DFT results

formula & symmetry & system & functional & result \\
\hline
Ba4PdP2 & I-42d & temperature: 600, bands: hse06, carriers: electrons, doping: 19 & perturbation theory (r2SCAN) & ε_inf specified in the AMSET settings 11.1 \\
NaBi₃S₅ & P1̄ & - & DD-RSH-CAM with spin-orbit coupling & calculated electronic band gap 1.4 eV \\
La₂Rh₅PtB₄ & Pmmm & - & r²SCAN & magnetic moment 0.0 μ_B/atom \\
La₄Bi₂O₃(113) surface & P4₂/nnm & - & r2SCAN+rVV10 & work function 3.4 eV \\